[r2SCAN ΔSCF on r2SCAN+rVV10 geometries] 0.25 ML O(fcc)/Ir(111)-(2×2), surface Ir atom (bonded to 9 Ir, and to Cl and Nb of the adsorbate; 1.2 Å below the adsorbate-free surface's top heavy atom) beside reacted NbCl5 (split into Cl4Nb (on Ir and O) and Cl (on Ir)), θ = 0.98 nm⁻² (remark: its lab check passed, but had no case like this; other products may be lower): core-level Ir 4f7/2 binding energy (from the Fermi level, calibrated to one measured line) = 60.46 eV, core-level Ir 4f7/2 binding-energy shift (relative to the substrate's own line) = -0.35 eV, initial-state part of the Ir 4f7/2 shift (relative to the substrate's own line) = -0.40 eV, final-state (screening) part of the Ir 4f7/2 shift (relative to the substrate's own line) = 0.05 eV